Relaxed structures from a DFT study of an In vacancy near the interface of Al2O3 on In-terminated InP(001)

They can include metastable forms and reference structures, such as a clean host or a free molecule. Learned potentials proposed many of the starting structures, and made any amorphous part.

A periodic cell (Al116H4In111O196P96, charge -2, net moment 1 μB), relaxed in HSE06:
523
Lattice="11.8136 11.8136 0 -11.8136 11.8136 0 0.3338 0.4991 31.6408" pbc="T T T"
In -5.388 5.708 0.017
In -5.391 17.525 0.006
O -3.959 10.808 0.098
O 7.863 10.812 0.102
In -11.305 11.948 0.076
In 0.506 11.942 0.072
In -2.843 14.874 0.147
In -2.836 3.061 0.152
In 2.744 3.319 0.236
In -0.321 6.302 0.167
In 2.735 15.129 0.235
In -0.328 18.117 0.167
In -5.749 11.837 0.435
In 6.069 11.836 0.437
In -2.905 9.213 0.888
In 8.912 9.217 0.898
In -8.885 9.092 0.982
In 2.929 9.088 0.974
P 4.516 4.742 1.568
P 4.513 16.551 1.568
P -1.527 4.646 1.7
P -4.4 13.578 1.704
P 7.416 13.579 1.705
P -1.532 16.458 1.697
P 1.541 1.709 1.824
P 1.36 7.414 1.843
P -4.499 7.471 1.779
P 7.313 7.473 1.774
P 1.536 13.517 1.823
P 1.359 19.228 1.841
P -1.187 10.756 1.856
P 10.631 10.761 1.861
P -7.269 10.625 2.047
P 4.542 10.623 2.041
In 0.004 3.191 3.193
In 3.058 6.071 3.226
In -2.849 12.106 3.21
In 8.965 12.108 3.212
In 0 15.003 3.19
In -5.915 15.073 3.154
In 5.898 15.072 3.154
In 3.057 17.883 3.224
In -2.965 6.083 3.265
In 0.039 9.102 3.319
In -2.969 17.897 3.261
In 0.04 20.916 3.321
In -5.84 8.978 3.374
In 5.972 8.979 3.369
In -8.844 12.135 3.39
In 2.97 12.133 3.388
P -4.433 4.628 4.745
P 1.541 4.616 4.689
P -1.453 7.573 4.722
P -4.317 10.559 4.69
P 7.496 10.559 4.687
P -7.28 13.583 4.748
P 4.534 13.579 4.746
P -4.432 16.443 4.744
P 1.54 16.427 4.686
P -1.457 19.388 4.718
P -1.447 1.764 4.752
P -7.395 7.574 4.789
P 4.422 7.575 4.787
P 1.547 10.55 4.793
P -10.267 10.551 4.796
P -1.448 13.576 4.751
In 0.025 0.241 6.207
In -2.932 3.191 6.241
In 3.001 3.183 6.227
In -5.873 6.112 6.241
In 0.071 6.114 6.18
In 5.943 6.115 6.239
In -2.891 9.078 6.213
In 8.92 9.078 6.211
In -5.818 12.03 6.182
In 5.994 12.026 6.181
In 0.028 12.053 6.205
In -2.932 15.005 6.238
In 2.999 14.992 6.222
In 0.067 17.926 6.172
In -8.816 9.087 6.282
In 3 9.088 6.279
P 1.523 1.697 7.685
P 4.469 4.647 7.71
P -1.42 4.662 7.68
P -4.385 7.61 7.682
P 1.515 7.588 7.699
P 7.429 7.614 7.683
P -7.307 10.576 7.689
P -1.425 10.556 7.684
P 4.511 10.572 7.689
P 10.383 10.559 7.686
P -4.378 13.499 7.702
P 1.528 13.507 7.684
P 7.433 13.496 7.703
P -1.415 16.474 7.675
P 4.465 16.454 7.709
P 1.503 19.402 7.698
In 0.048 3.175 9.17
In -2.89 6.144 9.164
In 3.005 6.128 9.187
In -5.852 9.084 9.177
In 0.038 9.073 9.175
In 5.955 9.077 9.186
In -8.808 12.041 9.17
In -2.891 12.027 9.181
In 3.006 12.03 9.17
In 8.911 12.021 9.186
In -5.856 14.985 9.179
In 0.045 14.981 9.168
In 5.95 14.975 9.182
In 2.984 17.926 9.175
In -2.887 17.955 9.155
In 0.025 20.886 9.176
P -4.375 4.663 10.623
P 1.511 4.664 10.642
P -4.367 10.546 10.643
P 1.515 10.555 10.629
P -7.343 13.521 10.645
P -1.402 13.491 10.649
P 10.394 13.504 10.647
P -4.355 16.473 10.618
P 4.477 19.395 10.624
P 1.502 22.377 10.627
P -1.415 7.59 10.659
P 4.496 7.581 10.654
P 7.439 10.542 10.656
P 4.475 13.504 10.651
P 1.504 16.467 10.651
P -1.43 19.409 10.667
In -2.885 3.203 12.107
In 3 3.21 12.118
In 2.96 9.042 12.095
In -2.889 9.073 12.135
In 5.967 12.031 12.132
In -5.824 12.062 12.103
In -2.875 15.002 12.1
In 2.972 14.973 12.117
In 5.968 17.943 12.13
In 2.96 20.854 12.064
In 0.07 6.13 12.175
In 6.009 6.12 12.15
In 8.877 9.042 12.156
In 0.052 12.003 12.172
In 11.854 12.024 12.157
In 0.033 17.921 12.169
P -7.352 10.521 13.457
P 4.483 10.487 13.504
P 1.494 1.762 13.585
P 4.512 4.64 13.582
P -1.433 4.651 13.63
P -4.352 7.578 13.605
P 1.547 7.591 13.646
P -1.432 10.513 13.627
P 10.34 10.537 13.611
P -4.339 13.54 13.557
P 1.517 13.529 13.617
P 7.449 13.56 13.562
P -1.407 16.416 13.643
P 4.473 16.445 13.571
P 1.508 19.433 13.623
P 7.463 7.569 13.682
In -8.782 12.032 14.896
In -5.82 9.167 14.968
In 3.043 11.965 14.962
In 2.991 17.902 15.046
In 3.177 6.21 15.113
In 5.842 9.016 15.11
In -2.842 12.115 15.08
In 8.875 12.065 15.066
In -5.823 14.985 15.069
In 5.934 14.974 15.072
In -0.062 20.83 15.118
In -0.001 3.182 15.16
In -2.852 6.146 15.166
In -0.055 8.922 15.166
In -0.022 14.895 15.206
In -2.893 17.83 15.172
P 1.315 10.737 16.363
P 7.23 10.731 16.445
P -7.11 13.202 16.409
P 4.6 19.383 16.424
P 1.398 22.543 16.369
P 1.717 4.576 16.469
P -4.511 10.75 16.453
P 4.63 13.272 16.456
P 10.367 13.455 16.631
P 7.428 16.392 16.603
P 1.534 16.476 16.567
P -1.317 7.405 16.749
P 4.33 7.778 16.7
P -1.282 13.274 16.698
P -4.382 16.357 16.675
P -1.348 19.248 16.719
In 2.95 20.903 17.435
In -2.965 9.094 17.519
In 8.759 9.083 17.529
In -8.733 14.6 17.612
In 3.036 14.749 17.651
In 6.168 6.489 17.821
In -5.483 6.426 17.947
In 0.281 0.442 18.148
In -2.89 14.676 18.082
In 8.782 14.777 18.145
O 1.456 7.926 18.245
In -5.736 12.104 18.444
In 6.003 12.102 18.448
In 0.441 17.96 18.412
O 1.474 19.738 18.356
In 1.267 5.985 18.495
O -4.528 8.104 18.575
O 7.256 8.072 18.584
In 0.932 11.861 18.585
O 1.493 2.001 18.781
O 1.544 13.815 18.82
O -4.051 13.182 19.147
O 7.718 13.188 19.14
O -7.441 15.108 19.148
O 4.41 15.132 19.159
H -2.194 15.766 19.24
H -2.285 3.967 19.327
O -9.139 10.105 19.298
O -3.188 10.206 19.363
O 8.562 10.202 19.356
O 2.332 10.454 19.417
Al 1.309 8.95 19.602
O 3.193 5.907 19.693
O -7.496 12.468 19.741
O 3.361 17.803 19.674
Al 1.29 20.783 19.74
O -6.188 10.227 19.805
O 5.536 10.23 19.787
O 4.281 12.495 19.763
Al -4.675 9.277 19.896
O -0.42 9.319 19.94
Al 7.046 9.268 19.879
O 0.669 16.409 19.888
O -5.889 17.678 19.89
O 0.687 4.561 19.955
Al 4.519 4.801 19.978
Al 4.573 16.633 19.998
O 6.05 17.633 19.957
O -0.412 21.15 19.994
O 11.468 11.775 20.059
O -0.281 11.77 20.229
Al 1.085 14.733 20.237
Al 1.1 2.879 20.25
Al -1.705 10.635 20.319
Al 10.043 10.629 20.303
Al -7.849 10.821 20.304
Al 3.853 10.845 20.284
O -0.119 18.755 20.621
Al -7.458 14.02 20.727
Al 4.336 14.044 20.743
O 0.068 7.005 20.811
Al 7.908 13.22 20.945
O -0.434 2.436 21.014
O 2.355 8.406 21
Al -3.875 13.223 20.951
O -0.422 14.285 21.029
O -5.594 13.984 21.117
O 6.207 13.99 21.13
Al 3.054 18.608 21.146
O 2.233 20.125 21.1
O 2.569 2.887 21.241
Al 2.997 6.816 21.168
O 2.556 14.756 21.235
O 9.474 12.245 21.326
Al 0.407 5.479 21.426
O -4.664 8.223 21.373
O 7.093 8.221 21.364
O -2.319 12.281 21.366
Al 0.405 17.304 21.375
Al -5.638 6.71 21.524
Al 6.135 6.694 21.47
Al -0.818 8.359 21.501
Al -0.885 20.141 21.49
O -2.232 9.572 21.64
O -7.105 15.818 21.563
O 4.719 15.834 21.589
O -2.282 21.34 21.598
O -3.321 14.877 21.694
O 8.49 14.853 21.699
Al -0.481 12.618 21.848
Al 11.326 12.571 21.762
O -8.669 10.637 21.974
O 3.203 10.67 22.022
Al -1.598 3.23 22.127
O 4.483 6.863 22.104
O -4.548 11.954 22.143
Al -1.593 15.068 22.126
Al -5.148 15.476 22.102
Al 6.655 15.481 22.12
O 2.069 17.455 22.131
O 4.513 18.719 22.137
O 2.09 5.622 22.181
O 7.254 11.962 22.15
O -7.568 12.966 22.333
O -0.95 4.863 22.395
O 4.225 13.027 22.367
O -0.927 16.7 22.392
O -10.624 12.69 22.539
O 6.887 17.247 22.545
O -4.939 17.25 22.503
Al 3.034 4.045 22.586
O -1.971 7.399 22.633
Al 2.157 9.282 22.561
O 1.211 12.72 22.587
Al 3.028 15.886 22.588
O -2.001 19.191 22.624
Al 2.121 21.06 22.616
Al -3.355 8.574 22.67
Al 8.414 8.557 22.653
O 0.352 9.126 22.657
O 0.302 20.855 22.675
Al -5.895 12.882 22.799
Al 5.902 12.895 22.807
Al -2.897 11.519 23.01
Al 8.902 11.514 22.999
Al -8.996 12.128 22.974
Al 2.829 12.136 23.024
O 10.801 11.451 23.192
O -1.01 11.497 23.283
O -0.894 2.302 23.464
O -0.885 14.124 23.458
Al -1.611 6.018 23.626
O -5.365 14.49 23.559
O 6.46 14.491 23.574
Al -1.614 17.829 23.634
O 2.84 8.089 23.731
O 1.566 3.694 23.761
O 8.493 9.972 23.839
O 1.575 15.542 23.775
O 2.849 19.907 23.779
Al 0.964 2.018 23.937
O 4.11 4.719 23.863
Al 3.765 6.536 23.932
O -3.323 9.984 23.858
O 4.104 16.563 23.875
O -4.245 7.706 24.017
O 7.56 7.702 24.017
Al -0.044 10.246 23.981
Al 0.997 13.861 23.97
Al 3.786 18.374 23.961
Al -0.086 22.025 23.963
Al -4.615 6.013 24.235
O 1.783 10.346 24.245
O -3.051 12.932 24.164
O 8.774 12.907 24.166
Al -4.638 17.821 24.206
O 1.74 22.126 24.228
O -2.936 17.005 24.431
O -2.925 5.2 24.451
O -9.07 13.018 24.531
O -0.145 6.344 24.588
O -5.723 12.257 24.588
O 6.089 12.255 24.594
O 2.749 13.048 24.572
O -0.148 18.169 24.597
Al 1.135 5.087 24.845
O 5.256 6.832 24.833
Al 7.274 13.549 24.792
Al -4.549 13.563 24.791
Al 1.137 16.92 24.867
O 5.264 18.655 24.875
Al -1.58 13.452 25.093
Al 10.228 13.459 25.107
Al 2.37 8.952 25.205
Al 2.356 20.772 25.24
Al -3.681 8.96 25.281
Al 8.135 8.957 25.273
O 0.201 1.419 25.411
O 2.569 5.937 25.363
O -0.839 9.564 25.404
O 0.207 13.277 25.434
Al -6.825 16.375 25.377
Al 4.99 16.394 25.392
O -5.086 16.582 25.395
O 6.733 16.588 25.418
O 2.57 17.766 25.392
O -0.857 21.382 25.409
O -5.494 9.576 25.599
O 6.324 9.576 25.587
O -2.406 7.599 25.756
O -2.409 19.408 25.751
Al -3.353 4.138 25.903
Al -0.485 7.763 25.855
Al -3.359 15.952 25.893
Al -0.496 19.579 25.867
O -1.659 3.324 25.992
Al 5.377 8.157 26.018
Al -8.164 13.209 26.046
O -1.668 15.14 25.988
Al -6.444 8.17 26.056
Al -5.768 11.258 26.057
Al 6.043 11.253 26.063
Al 3.659 13.224 26.076
O -7.252 14.783 26.126
O 4.567 14.799 26.141
O -4.055 14.322 26.242
O 7.775 14.316 26.237
O 3.698 8.738 26.327
O 0.996 4.286 26.441
O 1.219 8.306 26.352
O 1.203 20.127 26.378
O 3.687 20.568 26.358
O -2.122 12.288 26.498
O 9.692 12.289 26.507
O 0.993 16.11 26.456
O -7.276 11.831 26.748
O 4.541 11.834 26.763
O -3.252 9.73 26.887
O 8.559 9.73 26.882
Al -1.573 10.523 26.866
Al 10.235 10.525 26.877
Al 0.716 0.979 26.992
O 4.462 5.33 27
Al 0.721 12.802 27.004
O 4.463 17.152 27.021
Al 2.58 5.091 27.119
Al 2.58 16.91 27.14
Al -0.434 3.597 27.24
O -0.747 6.547 27.196
Al -2.51 6.653 27.233
O 6.523 7.463 27.235
O 0.216 11.188 27.235
Al -0.443 15.406 27.238
O -0.759 18.36 27.202
Al -2.523 18.466 27.23
O 0.215 22.995 27.243
O -5.287 7.47 27.258
O -9.457 13.254 27.298
O 2.36 13.259 27.323
O -3.202 5.062 27.443
O -4.913 12.095 27.416
O 6.905 12.094 27.419
O -3.214 16.876 27.434
Al -3.426 13.119 27.588
Al 8.388 13.119 27.595
Al 2.571 8.092 27.713
Al 2.565 19.906 27.741
Al -7.042 15.466 27.879
Al 4.775 15.472 27.893
O -0.298 2.003 28.048
O 1.904 6.432 28.09
O -0.303 13.818 28.057
O 1.897 18.248 28.113
Al -4.166 8.868 28.246
Al 7.639 8.872 28.239
Al 5.518 6.335 28.25
Al 5.521 18.151 28.27
O 3.032 3.8 28.351
O -1.015 9.432 28.412
O 3.036 15.619 28.37
O -1.023 21.248 28.418
Al 0.255 6.143 28.549
O 4.126 7.559 28.521
Al -6.458 12.191 28.531
Al 5.359 12.19 28.537
O 4.127 19.377 28.537
O 6.083 9.688 28.641
O -6.964 13.905 28.629
O 4.855 13.906 28.634
O -5.694 16.45 28.631
O 6.126 16.453 28.645
Al 0.243 17.952 28.554
O -2.988 7.481 28.658
O -5.719 9.69 28.656
O -3 19.298 28.654
O -0.156 4.44 28.817
O 1.984 9.54 28.829
Al 0.39 10.378 28.761
O -3.287 14.509 28.751
O 8.523 14.51 28.753
O -0.169 16.25 28.82
O 1.975 21.35 28.849
Al 0.384 22.189 28.772
Al -8.781 13.748 28.926
Al 3.038 13.751 28.947
Al -3.969 16.081 28.902
Al 7.851 16.084 28.911
O -2.634 12.151 29.052
O 9.187 12.153 29.056
O -8.152 11.957 29.329
O 3.67 11.96 29.345
Al -1.175 13.042 29.42
Al 10.648 13.045 29.419
Al -6.658 8.56 29.569
Al 5.149 8.555 29.555
Al -1.811 8.408 29.666
O -3.334 9.555 29.747
O 8.468 9.557 29.742
Al -1.823 20.221 29.667
O -0.34 7.117 29.81
O -0.358 18.925 29.812
O -5.741 7.086 29.95
O 6.071 7.083 29.934
O -0.039 11.716 29.899
O -0.037 23.532 29.905
Al -8.809 10.513 29.959
Al 3.005 10.509 29.952
Al -3.809 11.211 29.976
Al 8.014 11.215 29.982
O -5.399 12.049 30.024
O 6.422 12.046 30.027
O 1.716 2.156 30.138
O 1.712 13.97 30.149
Al 0.552 3.5 30.172
Al 0.542 15.31 30.173
O -3.725 4.832 30.629
O -3.732 16.644 30.622
O -0.927 2.502 30.721
O -7.666 9.381 30.706
O 4.145 9.373 30.698
O -0.934 14.31 30.725
H -7.561 14.859 30.851
H 4.245 14.851 30.855
O 1.267 4.735 31.205
O 1.258 16.547 31.205
O -1.461 8.432 31.422
O -9.708 10.846 31.425
O 2.099 10.835 31.416
O -1.464 20.253 31.422
